DFT results

| compound | space group | theory | remark | transverse wave speed cT in a polycrystalline solid [km s⁻¹] | Debye temperature from elastic wave velocities [K] |
|---|---|---|---|---|---|
| InAl3P2Sb2 | C2 | PET-OMAD-S (machine-learned potential) | - | 2.737 | 308.9 |
| Ta4Ti2SnPb | C2 | SevenNet-0 (machine-learned potential) | - | 1.705 | 215.5 |
| PdCu3Au | Cm | EAM (force field) | - | 1.528 | 215.6 |
| K2PtI2Br2 | Cmmm | PBEsol | - | 1.156 | 115.9 |
| MgZn5STe4Se | Pm | SevenNet-l3i5+D3(BJ) (machine-learned potential) | - | 1.865 | 209.7 |
| Cd2HgZn2S5 | Cm | PBEsol | - | 2.056 | 244.0 |
| Ta2RuRhGaAl | Amm2 | r2SCAN | - | 2.348 | 318.2 |
| CrTiHfN3 | P3m1 | PBEsol | not the ground state | 4.302 | 666.6 |
| PtCoRh4Al6 | Amm2 | PET-OMat-S (machine-learned potential) | - | 2.867 | 402.6 |
| Ba2LiAg3In2Ge2 | Pmm2 | PET-OMat-S (machine-learned potential) | - | 1.441 | 163.6 |
| Zr2Ti3O5 | C2/m | MACE-MPA-0 (machine-learned potential) | - | 3.614 | 522.8 |
| Mg2ZnV2O8 | C2/m | r2SCAN | - | 4.002 | 597.7 |